Simulation summary

Within PBEsol, tetragonal (P42/nmc) ZrO₂ co-doped with 3.12 at.% Sc and 3.12 at.% Nb (cation basis) (fully relaxed Zr₃₀ScNbO₆₄ supercell, one special quasi-random structure) (remark: not checked against measurements) is found to have a pseudocubic short-axis length of 5.065 Å, an intermediate pseudo-cubic cell parameter of 5.066 Å and a max(a_pc, b_pc, c_pc) of 5.176 Å.